rhombohedral barium magnesium carbonate (BaMg(CO<sub>3</sub>)<sub>2</sub>) in R-3, #148, oxygen monovacancy by HSE06 → (2+/+) level relative to the valence band maximum 2.20 eV, (2+/+) level's depth below the conduction band minimum 4.06 eV, (+/0) level relative to the valence band maximum 2.53 eV, donor ionization energy (+/0) 3.73 eV, acceptor ionization energy (0/-) 5.61 eV, (0/-) level's depth below the conduction band minimum 0.65 eV
monoclinic Y<sub>3</sub>BiO<sub>3</sub> in C2/m, #12, fluorine-on-oxygen substitution, 4i position, fractional coordinates 0.31, 0, 0.59 by r²SCAN with HSE06 band edges (remark: further charges may be stable) → (+/-) level relative to the valence band maximum 0.22 eV, (+/-) level's depth below the conduction band minimum 0.49 eV
bixbyite indium(III) oxide in Ia-3, #206, calcium-on-indium substitution by PBE0 (remark: the host may rearrange around Ca_In(+1)) → (+/0) level relative to the valence band maximum 0.72 eV
geikielite (magnesium metatitanate) in R-3, #148, oxygen monovacancy by HSE06 (remark: further charges may be stable) → (2+/+) level relative to the valence band maximum 3.71 eV, (2+/+) level's depth below the conduction band minimum 1.60 eV, (+/0) level relative to the valence band maximum 4.15 eV, donor ionization energy (+/0) 1.16 eV